First-principles data

According to r2SCAN+rVV10, Sn<sub>2</sub>Te<sub>3</sub> (R-3m, no. 166) has an E<sub>f</sub> of -0.2 eV/atom.
At the PBEsol level, Sc<sub>8</sub>Ti<sub>9</sub>WB<sub>36</sub> (R-3m, no. 166) shows an E<sub>f</sub> of -1.0 eV/atom.
At the r2SCAN+rVV10 level, Ag2SnTe3 (Cc) shows an E<sub>f</sub> of -0.1 eV/atom.
According to r²SCAN, Sc<sub>16</sub>Ge<sub>15</sub>O<sub>50</sub>(CO<sub>6</sub>) (R-3m, no. 166) has an E<sub>f</sub> of -2.7 eV/atom.
At the r2SCAN+rVV10 level, Hg<sub>2</sub>CdTe<sub>2</sub>S (Imm2, no. 44) shows an E<sub>f</sub> of -0.3 eV/atom.
According to r²SCAN, Ca7PbPt24O48 (Cmmm) has an E<sub>f</sub> of -1.2 eV/atom.
According to r²SCAN, BaSrAg (Pbca, no. 61) has an E<sub>f</sub> of -0.2 eV/atom.
According to r²SCAN, TlAsO<sub>2</sub> (Cc, no. 9) has an E<sub>f</sub> of -1.1 eV/atom.
According to r²SCAN, GaAl4Sb5 (Imm2) has an E<sub>f</sub> of -0.3 eV/atom.
At the r²SCAN level, Hf<sub>4</sub>InN (P2/m, no. 10) shows an E<sub>f</sub> of -0.7 eV/atom.
At the r2SCAN+rVV10 level, TlSc4S6 (Cmcm) shows an E<sub>f</sub> of -1.9 eV/atom.
According to r2SCANh, tungsten digermanide (Pnma, no. 62) has an E<sub>f</sub> of 0.1 eV/atom.
According to r²SCAN, Y4HgS2 (Cmcm) has an E<sub>f</sub> of -1.5 eV/atom.
At the r2SCAN+U level, ScVMoO<sub>7</sub> (P-1, no. 2) shows an E<sub>f</sub> of -2.6 eV/atom.
According to HSE06, Ba<sub>5</sub>Sb<sub>2</sub>O<sub>2</sub> (P4/mmm, no. 123) has an E<sub>f</sub> of -1.8 eV/atom.
According to r²SCAN, ZrMnRh<sub>2</sub> (P4/mmm, no. 123) has an E<sub>f</sub> of -0.8 eV/atom.
At the r²SCAN level, Nb<sub>6</sub>RhAu (Pm-3, no. 200) shows an E<sub>f</sub> of -0.2 eV/atom.
At the r²SCAN level, Pb<sub>4</sub>Hf<sub>3</sub>TeO<sub>13</sub> (R3m, no. 160) shows an E<sub>f</sub> of -2.4 eV/atom.
According to r²SCAN, PmAg<sub>3</sub>Te<sub>3</sub> (R-3, no. 148) has an E<sub>f</sub> of -0.7 eV/atom.
According to r²SCAN, bismuth metasilicate (Cmcm, no. 63) has an E<sub>f</sub> of -2.0 eV/atom.
According to r²SCAN, ThMn<sub>3</sub>Al<sub>2</sub> (P6/mmm, no. 191) has an E<sub>f</sub> of -0.2 eV/atom.
At the r²SCAN level, Pb2SnO4 (Pbam) shows an E<sub>f</sub> of -1.5 eV/atom.
According to r²SCAN, NaV8O14 (Pmc21) has an E<sub>f</sub> of -2.5 eV/atom.
According to r2SCAN+rVV10, NaPt<sub>2</sub>Se<sub>3</sub> (P6<sub>3</sub>mc, no. 186) has an E<sub>f</sub> of -0.6 eV/atom.
According to r²SCAN, Sr<sub>2</sub>Pd<sub>3</sub> (P6<sub>3</sub>/mmc, no. 194) has an E<sub>f</sub> of -0.5 eV/atom.
At the r²SCAN level, Pt<sub>2</sub>CuH<sub>2</sub> (I4/mmm, no. 139) shows an E<sub>f</sub> of 0.1 eV/atom.
At the r²SCAN level, Mg5TeS4 (I4/mmm) shows an E<sub>f</sub> of -1.5 eV/atom.
At the r²SCAN level, Ta<sub>3</sub>MnFe<sub>8</sub> (P3m1, no. 156) shows an E<sub>f</sub> of -0.1 eV/atom.
At the r²SCAN level, LiMn4N4 (I4/m) shows an E<sub>f</sub> of -0.5 eV/atom.
According to r²SCAN, Sc2O (P-3m1) has an E<sub>f</sub> of -2.1 eV/atom.
According to r²SCAN, Ti<sub>3</sub>GaN (Pm-3m, no. 221) has an E<sub>f</sub> of -1.1 eV/atom.
At the r²SCAN level, TlNbO4 (P2/c) shows an E<sub>f</sub> of -2.0 eV/atom.